Calculated properties

Crystal	System	Functional	Remark	Result
oxygen vacancy near the HfO<sub>2</sub>/Ge(001) interface	0.4 Å into the amorphous HfO2 from interface 1, the upper (001) face of Ge against HfO2	r2SCAN meta-GGA	one site in one model; one charge is only metastable; includes a wider rearrangement of the stack; the carrier is trapped on other atoms nearby; the same calculation in HSE06 missed its lab check	+1/0 trap level above the germanium valence band edge -0.29 eV
Ge vacancy defect near the (001) Ge/GeO<sub>2</sub> interface	0.9 Å into the Ge from interface 1, at a site bonded to 2 Ge + 2 O	r2SCAN meta-GGA	one site in one model; one charge is only metastable; includes a wider rearrangement of the stack; not converged with the cell's size; the same calculation in HSE06 missed its lab check	-2/-3 trap level above the germanium valence band edge 0.63 eV